{"compound": "reaction Ru(cymene)(chd)* → Ru(chd)* + cymene* on Ru(0001) precovered with 0.6 cymene per nm²", "system": "1.59 nm² cell, chd: 1,3-cyclohexadiene, cymene: p-cymene", "method": "optB88-vdW//rev-vdW-DF2", "remark": "the same calculation in rev-vdW-DF2 missed its lab check on clean surfaces' barriers; the barrier may be too high, as the path starts above the reactants' lowest state; any barrier to entering the layer is left out", "transition-state energy relative to the gas-phase reactant [eV]": -0.58}
{"compound": "*MoO2Cl2 → *MoOCl2 + *O on CH3*-precovered Mo(110), 3.6 CH3* nm⁻²", "system": "1.12 nm² cell", "method": "RPBE//rev-vdW-DF2", "transition-state energy relative to the gas-phase reactant [eV]": -2.61, "TS energy shift, covered minus clean surface, gas-referenced [eV]": 0.19}
{"compound": "decomposition of chemisorbed or physisorbed AlFI2 to surface-bound AlI2 and F on Al/Rh-terminated RhAl(110)", "method": "rev-vdW-DF2", "remark": "this method missed its lab check; only an estimate, as no saddle converged", "transition-state energy relative to the gas-phase reactant [eV]": -1.79}
{"compound": "Cl–H bond scission in adsorbed HCl on Rh(111) with a Cl precoverage of 7.0 × 10^14 cm⁻²", "system": "1.01 nm² cell", "method": "RPBE//rev-vdW-DF2", "remark": "any barrier to entering the layer is left out", "transition-state energy relative to the gas-phase reactant [eV]": 0.87}
{"compound": "SiF4(a) → SiF3(a) + F(a) on the Ir(211) surface with a preadsorbed silicon density of 16.4 atoms/nm²", "system": "1.09 nm² cell", "method": "r2SCAN+rVV10//rev-vdW-DF2", "remark": "the same calculation in rev-vdW-DF2 missed its lab check on clean surfaces' barriers; the layer is metastable", "transition-state energy relative to the gas-phase reactant [eV]": 0.49, "TS energy shift, covered minus clean surface, gas-referenced [eV]": 0.21}
{"compound": "decomposition of chemisorbed or physisorbed SiCl3CH2CHCH2 to surface-bound SiCl2CH2CHCH2 and Cl on Co/Si-terminated CoSi(100)", "method": "RPBE//rev-vdW-DF2", "remark": "DFT didn't follow the whole path", "transition-state energy relative to the gas-phase reactant [eV]": 0.34}
{"compound": "SiCl2I2* dissociation to SiClI2* + Cl* on Si-terminated PtSi(011) (cell axes ordered b < a < c)", "method": "optB88-vdW//rev-vdW-DF2", "remark": "the same calculation in rev-vdW-DF2 missed its lab check; further bonds break past the saddle", "transition-state energy relative to the gas-phase reactant [eV]": -0.38}
{"compound": "SiCl3N(C(CH3)(NCH3))(CH3)* → Me-amd* + SiCl3* on the Si-terminated CoSi2(111) surface", "system": "Me-amd: N,N'-dimethylacetamidinate", "method": "optB88-vdW//rev-vdW-DF2", "remark": "the same calculation in rev-vdW-DF2 missed its lab check; only an estimate, as no saddle converged", "transition-state energy relative to the gas-phase reactant [eV]": 0.07}
{"compound": "the reaction SiCl3OH* → SiCl3* + OH* on Si-terminated Mo5Si3(110)", "method": "RPBE//rev-vdW-DF2", "remark": "the saddle is mainly another motion than the bond's breaking", "transition-state energy relative to the gas-phase reactant [eV]": 1.01}
{"compound": "dissociation of SiH4* into SiH3* and H* on the Si-terminated C54 TiSi2(111) surface precovered with 8.8 Br atoms/nm²", "system": "1.36 nm² cell", "method": "rev-vdW-DF2", "remark": "this method missed its lab check on clean surfaces' barriers; the layer has a lower arrangement that the search missed; the barrier may be too high, as the path starts above the reactants' lowest state; the surface itself rearranges; counts from the reactant's rearranged layer; the top may be too high, as its layer is in a higher form than the reactant's; the search may have missed a lower arrangement of the layer; may include a further rebuilding of the surface; the layer is metastable", "transition-state energy relative to the gas-phase reactant [eV]": 1.00}
{"compound": "the reaction AlH3(N(CH3)3)* → AlH2(N(CH3)3)* + H* on Al-terminated RuAl(100) precovered with 22.3 Ru per nm²", "system": "1.07 nm² cell", "method": "optB88-vdW//rev-vdW-DF2", "remark": "the same calculation in rev-vdW-DF2 missed its lab check on clean surfaces' barriers; the layer is metastable", "transition-state energy relative to the gas-phase reactant [eV]": -5.37, "TS energy shift, covered minus clean surface, gas-referenced [eV]": -4.16}
{"compound": "reaction Al(CH3)2Cl* → Al(CH3)2* + Cl* on Al-terminated γ-TiAl(110) precovered with 8.8 Cl per nm²", "system": "1.37 nm² cell", "method": "rev-vdW-DF2", "remark": "this method missed its lab check on clean surfaces' barriers; the barrier may be far too high, as the path may not begin at the reactant's lowest pose; the surface itself rearranges; counts from the reactant's rearranged layer; the search may have missed a lower arrangement of the layer; may include a further rebuilding of the surface; the layer is metastable; getting through the layer probably has a higher barrier", "transition-state energy relative to the gas-phase reactant [eV]": 0.76}